Calculations on interstitial H near the orthorhombic Hf0.5Zr0.5O2(100)/amorphous Al2O3 interface (within amorphous Al2O3, 3.5 Å off interface 1, attached to 1 O in charge state q = +1, to 2 Al in charge state q = -1) with TASK (remark: one site in one model; shallow levels aren't counted; its depth differs with its charge) yield a q_stable at EF = E_VBM of orthorhombic Hf0.5Zr0.5O2 of 1 e and a q_stable at EF = E_CBM of orthorhombic Hf0.5Zr0.5O2 of -1 e.